Within r2SCAN meta-GGA, Ge₂La₂Sc (P4/mbm) is found to have a mean Bader basin volume (La) of 25.0 Å³, a mean Bader basin volume (Sc) of 20.5 Å³ and a mean Bader basin volume (Ge) of 30.4 Å³.
As₄La₃Ni₂Rh₂ (P3̄m1) was studied in r2SCAN meta-GGA, where its mean Bader basin volume (La) equals 21.5 Å³, its mean Bader basin volume (Ni) equals 16.3 Å³, its mean Bader basin volume (Rh) equals 20.0 Å³ and its mean Bader basin volume (As) equals 21.9 Å³.
Tl2Au2P2Se6 (C2/m) was studied in r2SCAN+rVV10, where its mean Bader basin volume (Tl) equals 29.5 Å³, its mean Bader basin volume (Au) equals 25.4 Å³, its mean Bader basin volume (P) equals 14.6 Å³ and its mean Bader basin volume (Se) equals 28.9 Å³.
B₂Mo (P6₃/mmc) was studied in r2SCAN meta-GGA, where its mean Bader basin volume (Mo) equals 12.1 Å³ and its mean Bader basin volume (B) equals 7.6 Å³.